| compound | method | remark | energy of reaction with all species adsorbed separately [eV] |
|---|---|---|---|
| CH3C(CH)(O)C(CH)CH2* fragmentation step giving CH3C(O)C(CH)CH2* + CH* on an Ru(10-11) slab | RPBE//rev-vdW-DF2 | not checked against measurements | -1.42 |
| BBB* → B2* + B* on Mo(321) | r²SCAN+rVV10//rev-vdW-DF2 | not checked against measurements | 0.54 |